Simulation summary

formula & symmetry & case & method & remark & result \\
\hline
HfTiNi2W2 & Imm2, no. 44 & - & optB86b-vdW & - & D(E) averaged from about 0.2 eV below to about 0.2 eV above E_F 1.250 states/eV per atom \\
PbZnSnTe3 & Imm2, no. 44 & at the lattice parameters of PbCdSnTe3 & HSEsol & - & D(E) averaged from about 0.2 eV below to about 0.2 eV above E_F 0.078 states/eV per atom \\
CrTiCN & R3m & at 7.5 GPa & rSCAN & - & D(E) averaged from about 0.2 eV below to about 0.2 eV above E_F 0.375 states/eV per atom; average v_F 3.779 10⁵ m/s; DOS spin polarization near E_F 51.06 %; maximum atom-resolved spin moment 2.514 μB \\
Mn3N & P6322 & - & r²SCAN+rVV10 & not the ground state & D(E) averaged from about 0.2 eV below to about 0.2 eV above E_F 0.375 states/eV per atom; DOS spin polarization near E_F 14.70 %; maximum atom-resolved spin moment 2.977 μB \\
TiAs & P63/mmc & +4.5% uniaxial strain along [11-20], other dimensions held & hybrid DFT (HSE06) & - & D(E) averaged from about 0.2 eV below to about 0.2 eV above E_F 0.340 states/eV per atom; strain energy per atom 19.87 meV atom⁻¹; uniaxial tensile stress (negative in compression) 8.372 GPa \\
Sr3CaLi2 & P4/mmm, no. 123 & - & DFT (PBEsol) & - & D(E) averaged from about 0.2 eV below to about 0.2 eV above E_F 1.054 states/eV per atom; Voigt–Reuss–Hill shear modulus 8.30 GPa; VRH-averaged elastic modulus E 20.76 GPa; single-crystal elastic constant C11 24.83 GPa; single-crystal elastic constant C12 4.70 GPa; single-crystal elastic constant C13 11.63 GPa \\
Al2B3As3Sb2 & Imm2, no. 44 & under an applied pressure of 8 GPa & hybrid DFT (HSE06) & - & D(E) averaged from about 0.2 eV below to about 0.2 eV above E_F 0.040 states/eV per atom \\
LaPtAs & I41md, no. 109 & under biaxial strain of +3% in the (110) plane, other dimensions fixed & HSE03 & - & D(E) averaged from about 0.2 eV below to about 0.2 eV above E_F 0.374 states/eV per atom; strain energy per atom 31.04 meV atom⁻¹; mean in-plane stress σ_∥ (positive = tensile) 6.767 GPa \\
Au3Pd & P63/mmc, no. 194 & at the lattice parameters of Au3Cu & DFT (r2SCAN) & - & D(E) averaged from about 0.2 eV below to about 0.2 eV above E_F 0.286 states/eV per atom \\
ScHfO2 & P63/mmc, no. 194 & - & HISS & - & D(E) averaged from about 0.2 eV below to about 0.2 eV above E_F 0.331 states/eV per atom \\
half-Heusler MnCoTe & - & - & DFT (r2SCAN) & - & D(E) averaged from about 0.2 eV below to about 0.2 eV above E_F 0.425 states/eV per atom; average v_F 4.683 10⁵ m/s; DOS spin polarization near E_F 97.32 %; maximum atom-resolved spin moment 3.852 μB \\
MoGeO2 & C2/m, no. 12 & biaxial ε_∥ = -3%, (010) plane & DFT (r2SCAN) & - & D(E) averaged from about 0.2 eV below to about 0.2 eV above E_F 0.332 states/eV per atom; average v_F 6.388 10⁵ m/s; strain energy per atom 22.98 meV atom⁻¹; mean in-plane stress σ_∥ (positive = tensile) -11.96 GPa \\